DFT results

Calculations on In<sub>2</sub>O<sub>3</sub>:Se (Ia-3, 6.25% of In sites, [Se] = 1.9×10²¹ cm⁻³) (periodic array of neutral dopants, site beside 6 O, at the undoped r2SCAN lattice, site symmetry 1) with r²SCAN (remark: not checked against measurements; another form is close in energy, and other methods may prefer it) yield an average Se nearest-neighbor distance of 2.152 angstrom, a d<sub>min</sub>(Se–NN) of 1.779 angstrom, a length of the longest bond between selenium and its nearest neighbours of 2.681 angstrom, a Se offset from the regular lattice position of 0.25 angstrom, an average nearest-neighbor distance of the replaced atom in the undoped crystal of 2.189 angstrom and a mean Δa/a<sub>0</sub> (free cell) of 0.396 %.
Calculations on InSb (F-43m) with Se on 6.25% of the Sb sites (9.0×10²⁰ cm⁻³) (periodic array of neutral dopants, at the undoped r2SCAN+rVV10 lattice, site symmetry -43m) with r²SCAN (remark: not checked against measurements) yield an average Se nearest-neighbor distance of 2.786 angstrom, a Se offset from the regular lattice position of 0.00 angstrom and an average nearest-neighbor distance of the replaced atom in the undoped crystal of 2.824 angstrom.